First-principles data

Task: estimate the r2SCAN result for a Ge3≡Ge• dangling bond near the GeO2/Ge(001) interface (0.9 Å into the Ge from interface 1, total charge 0, reaction: among the atoms of Ge• + NH3, a step that breaks Ge-Ge and N-H and forms Ge-H and Ge-N) (remark: one path at one site in one model; a more direct path may be much lower; may include a change elsewhere in the stack; more than one step, with one saddle converged; only H's modes are counted; not checked against measurements).
Answer: zero-point correction to the forward barrier (with hydrogen) -0.201 eV, zero-point correction to the forward barrier (with deuterium) -0.142 eV, zero-point correction to the reverse barrier (with hydrogen) -0.051 eV, zero-point correction to the reverse barrier (with deuterium) -0.036 eV, zero-point correction to the reaction energy (with hydrogen) -0.150 eV and zero-point correction to the reaction energy (with deuterium) -0.106 eV

Q: What does r2SCAN ΔSCF on HSE06 geometries give for an O atom (bonded to 1 H at 0.97 Å, 1 Si at 1.69 Å and 1 In at 2.25 Å; bonded to the added H; 0.8 Å into the amorphous SiO2 from the interface) at N on O's site with added H (charge +5; spin moment 1 μB; 0.9 Å into the amorphous InGaZnO4 from the interface) in a stack of a-SiO2 on a-InGaZnO4 (model 2) (remark: atoms' shifts narrowly missed their lab check; one small model of the interface; the mean of any spin-split line; includes a wider rearrangement of the stack; an unsure alignment; atoms move off their sites; includes this model's interface dipole)?
A: The core-level O 1s binding-energy shift (relative to the mean line inside the amorphous InGaZnO4 without the defect) is 4.09 eV.

Task: estimate the HSE06 ΔSCF on r2SCAN geometries result for a complex of a germanium substitutional on lanthanum and an oxygen interstitial (Ge_La–O_i) in hexagonal lanthanum oxide (charge -1, on the O site with 4 La at 2.37 to 2.45 Å, atom: O with 4 La at 2.30 to 2.63 Å and 3 O at 2.84 to 2.87 Å, part of the defect) (remark: such values missed their lab check).
Answer: core-level O 1s binding-energy shift (relative to the mean over O's sites in the perfect crystal) -0.13 eV

Task: estimate the HISS result for interstitial H near the Si3N4/Si(111) interface (interface 2, 0.1 Å deep in a-Si3N4, charge +1 with 1 N neighbours, charge -1 with 1 Si neighbours, Fermi energy at the silicon valence-band top, H2-molecule reservoir) (remark: one site in one model; not checked against measurements).
Answer: formation energy (charge +1) -0.16 eV, formation energy (charge 0) 0.53 eV and formation energy (charge -1) 1.53 eV

Q: What does RPBE on rescaled rev-vdW-DF2 geometries give for subsurface B interstitial in TiN(100) (1.4 boron atoms per nm², in the most stable of the sites lying up to 2.15 Å under the surface) (remark: the same calculation in rev-vdW-DF2 missed its lab check on pure metals)?
A: The absorption energy (B taken from gaseous BH3 minus 3/2 H2, negative if exothermic) is 3.02 eV and the energy relative to B on the surface is 2.08 eV.

Q: What does HSE06 give for a complex of a zinc substitutional on tin and a vacancy on the oxygen sublattice (Zn_Sn–V_O) in rutile tin dioxide (ground-state configuration in each charge state) (remark: not checked against measurements)?
A: The relaxation volume (charge +2, Fermi level at the valence band top) is 2.5 Å³, the relaxation volume (charge +2, Fermi level at the conduction band bottom) is 20.1 Å³, the slope of the formation energy with tensile biaxial strain in the (001) plane (charge +2, Fermi level at the valence band top) is 38 meV/%, the slope of the formation energy with tensile strain under uniaxial stress along [100] (charge +2, Fermi level at the valence band top, minimum over orientations) is -26 meV/% and the slope of the formation energy with tensile strain under uniaxial stress along [100] (charge +2, Fermi level at the valence band top, maximum over orientations) is 42 meV/%.

Q: What does PBEsol on HSE06 geometries give for Zn on Al's site next to a vacancy of O in α-Al2O3 [R-3c] (charge 0, spin 1/2, about C1 symmetry, nucleus: O with 4 Al at 1.88 to 1.96 Å, 3.04 Å from the atom with the most spin)?
A: The isotropic ¹⁷O hyperfine coupling a is -22.0 MHz, the axial ¹⁷O hyperfine coupling b (A∥ = a + 2b) is -4.70 MHz, the quadrupole coupling eQVzz/h of ¹⁷O is 2.57 MHz and the net spin on the atom (in its Voronoi cell) is 0.037 electrons.

Task: estimate the TASK result for V_O near the interfaces of a Hf0.5Zr0.5O2/SiO2 bilayer on Si(001) (0.2 Å into the Si from interface 4, the lower (001) face of Si against SiO2, at a site bonded to 2 Si) (remark: one site in one model; the same calculation in HSE06 missed its lab check).
Answer: effective correlation energy U (charge -1) -1.31 eV

Q: What does r2SCAN+rVV10 give for tetragonal (P42/nmc) ZrO2 with Ge on 6.25% of the cation sites and Ti on 6.25% of the cation sites (stress-free, one quasi-random Zr28Ge2Ti2O64 cell) (remark: this method missed its lab check; the polar phase is strongly distorted)?
A: The energy relative to the polar Pca21 phase is -18.5 meV per formula unit.

Task: estimate the detailed balance with unit sticking on RPBE//rev-vdW-DF2 result for CH3NCHC(CH2)OH on the Ni/Si-terminated NiSi(010) surface (b < a < c setting) (remark: the same calculation in rev-vdW-DF2 missed its lab check on binding energies).
Answer: log10 of the desorption rate constant in s⁻¹ (200 °C) 6.6, log10 of the desorption rate constant in s⁻¹ (300 °C) 8.8 and log10 of the desorption rate constant in s⁻¹ (400 °C) 10.3

Task: estimate the HSE06 on r2SCAN geometries result for an O atom (bonded to 2 Ga and 1 Zn at 1.83 to 2.01 Å) in amorphous Ga-Zn oxide (Ga:Zn = 5:1) (defect-free, quenched sample 3) (remark: such values missed their lab check; a learned potential made the glass).
Answer: quadrupole coupling C_Q of ¹⁷O 4.59 MHz

Q: What does r2SCAN+rVV10 give for one selenium atom on suspended monolayer 1H-WS2 with a single top-side sulfur vacancy (remark: barely checked against measurements)?
A: The energy relative to an adatom on the pristine sheet (at its deepest site) is -3.97 eV.